First-principles data

Within PBEsol on r²SCAN geometries, an excess Ni atom in non-crystalline As2Se3 (charge state +1, EF at midgap, averaged over the lowest-energy site of each cell) (remark: not checked against measurements; a learned potential made the glass; the guest binds to a flaw of the glass in some cells) is found to have an insertion energy relative to bulk Ni of 0.05 eV and a formation energy with μ_Ni set to the energy of an isolated Ni atom of -5.40 eV.

Be on Al's site in PtAl2 (Fm-3m) (rich limits set by the pure elements or spontaneous vacancies, ignoring other compounds) was studied in optB86b-vdW on r²SCAN geometries (remark: not checked against measurements), where its defect formation energy of dissolved Be, Pt-rich chemical potentials, bulk Be reference equals -0.14 eV and its defect formation energy of dissolved Be, Al-rich chemical potentials, bulk Be reference equals 1.18 eV.

an extra Y atom in hydrogenated amorphous silicon, with 10% H (charge 0, mean over cells' lowest sites) was studied in r²SCAN+rVV10 on r²SCAN geometries (remark: not checked against measurements; a learned potential made the glass; charge or spin leaves the guest in some cells; the glass settled further in some cells), where its insertion energy relative to bulk Y equals -1.31 eV and its formation energy with μ_Y set to the energy of an isolated Y atom equals -5.65 eV.

Cl bound to the C vacancy in AlTi2C (No. 194) (Cl adjacent to 6 Ti, relative to the defect-free crystal and gas-phase Cl2, pure C as reservoir for the removed C) was studied in r²SCAN+rVV10 on rescaled r²SCAN geometries (remark: not checked against measurements), where its dissolution energy neglecting zero-point vibrations equals 1.46 eV and its solution energy including r2SCAN zero-point energy equals 1.51 eV.

Within PBE0-D3(BJ) on r²SCAN+rVV10 geometries, one Ar atom in amorphous ZrSiO4 network (lowest-energy site in one cell, centered 2.42 Å from the nearest atom of the pristine glass, shortest contact Ar–O 2.74 Å) (remark: not checked against measurements; a learned potential made the glass) is found to have a binding energy of the dissolved species in the host (free gas as zero, negative if bound) of 0.32 eV.

Within r2SCAN meta-GGA, an Ir_i center in molybdenum monocarbide (MoC) (No. 187) (remark: not checked against measurements; it pushes an atom of C off its site) is found to have a heat of solution of Ir from bulk iridium of 9.56 eV.

Within RPBE on r²SCAN geometries, a Ti_Al center in aluminum (Al) (No. 225) (remark: not checked against measurements) is found to have a heat of solution of Ti from bulk titanium of -0.97 eV.

Within RPBE on r²SCAN geometries, a Ge_Nb center in niobium carbide (NbC) (No. 225) (remark: not checked against measurements; the ideal crystal is unstable in this method) is found to have a solution energy of Ge relative to bulk Ge and bulk Nb of 4.45 eV.

Rh on Ta's site in TaN (P-6m2) was studied in PBEsol on r²SCAN geometries (remark: not checked against measurements), where its solution energy of Rh relative to bulk Rh and bulk Ta equals 3.63 eV.

A Pd_C center in tantalum hemicarbide (Ta2C) (No. 164) was studied in RPBE on r²SCAN geometries (remark: not checked against measurements), where its heat of solution of palladium (references: bulk Pd, diamond-phase carbon) equals 6.68 eV.

Na on Hf's site in HfC (Fm-3m) (rich limits set by the pure elements or spontaneous vacancies, ignoring other compounds) was studied in r2SCAN meta-GGA (remark: not checked against measurements), where its defect formation energy of dissolved Na, Hf-rich chemical potentials, bulk Na reference equals 6.51 eV and its defect formation energy of dissolved Na, C-rich chemical potentials, bulk Na reference equals 5.07 eV.

A Pt_Ta center in Ta4N5 (No. 87) was studied in r2SCAN meta-GGA (remark: not checked against measurements), where its solution energy of Pt relative to bulk Pt and bulk Ta equals 5.17 eV.